Computed values

With PBEsol on r²SCAN geometries, we obtain for a struck Si lattice atom in hexagonal SiC (No. 186) (4H polytype, PKA on one of the inequivalent sites with 4 C nearest neighbors, 192-atom supercell at 0 K, recoil along [1 -0.01 -0.99 -0.23], 4° from the direction to a bonded neighbor, impact parameter 0.1 Å with the C atom 1.9 Å ahead, single trajectory at a PKA energy of 20.6 eV) (remark: not checked against measurements) a stored energy of the relaxed damage of 9.76 eV.

Calculations on a recoiling Si atom in SiO2 (α-quartz structure, bonded to 4 O, 180-atom cell at 0 K, kicked along [-0.76 1 -0.24 0.7], 9° from pointing at a bonded neighbour, on a line that passes 0.2 Å from the O atom 1.6 Å ahead, one trajectory after a recoil of 29.7 eV) with RPBE on r²SCAN geometries (remark: not checked against measurements) yield a stored energy of the relaxed damage of 8.96 eV.

Calculations on a recoiling C atom in C (Fd-3m) (bonded to 4 C, 184-atom cell at 0 K, kicked about 3° off [100], 52° from pointing at a bonded neighbour, on a line that passes 0.2 Å from the C atom 3.5 Å ahead, one trajectory after a recoil of 32.6 eV) with PBEsol on r²SCAN geometries (remark: not checked against measurements; run without spin, though a magnetic state lies lower) yield a stored energy of the relaxed damage of 17.92 eV.